Computed values

At the r2SCAN-L level, BaScB<sub>2</sub>O<sub>6</sub> in R-3, No. 148 shows a calculated band gap of 0.00 eV. At the PET-OMat-S (machine-learned potential) level, Mg4Pt3Al in P4/mmm shows a volume of 16.5 Å³ per atom. At the DFT-r2SCAN level, Mn2Ti3GaS8 in R-3m (on the lattice of Mn2Cr3GaS8) shows a net moment of 0.90 μB per atom. At the rMS-RPBEl level, Fe in Fm-3m (+1.5% uniaxial strain along [111], other dimensions held) (remark: doubtful) shows a net moment of 2.49 μB per atom. Measurements on unstrained Fe (bcc ferrite (α)) find a saturation moment per atom of 2.22 μB. According to DFT-PBEsol, Ca<sub>3</sub>CdO<sub>4</sub> in Pmmm, No. 47 has a mean electron mass of 0.34 electron masses. At the vdW-DF2 level, Ba2IrO6 in Fm-3m (+4.5% biaxial strain in the (110) plane, other dimensions held) shows a density of states within about 0.2 eV of the Fermi level of 0.709 states/eV per atom. According to DFT-r2SCAN, chalcopyrite ZnSiAs<sub>2</sub> (uniaxially strained by +3.6% along [001]) has a mean electron mass of 0.32 electron masses. At the DFT-r2SCAN level, NiZn<sub>7</sub> in Fm-3m, No. 225 shows a lattice constant a of 7.515 Å, a density of 8.082 g/cm³, a mean distance to the nearest neighbour of 2.657 Å, a shortest distance from Ni to its first shell of neighbours of 2.657 Å and a longest distance from Ni to its first shell of neighbours of 2.657 Å. According to DFT-HSE06, Mg<sub>2</sub>Zn<sub>4</sub>Se<sub>5</sub>Te in Cm, No. 8 (-1% (100) biaxial strain) has a longest distance from Mg to its first shell of neighbours of 2.712 Å and a strain normal to the (100) plane of 0.674 %. According to vdW-DF-cx, LiGaTe2 in I4/mcm has a volume of 26.1 Å³ per atom. According to DFT-r2SCAN, Ba<sub>8</sub>LaYSe<sub>10</sub> in P4, No. 75 has a density of 5.160 g/cm³, a mean distance to the nearest neighbour of 3.100 Å, a lattice constant a of 10.22 Å, a lattice constant c of 6.515 Å and a mean distance from the Se site to its first shell of neighbours of 3.203 Å. According to DFT-r2SCAN, GdAu<sub>2</sub>Mg in Fm-3m, No. 225 has a net moment of 1.84 μB per atom.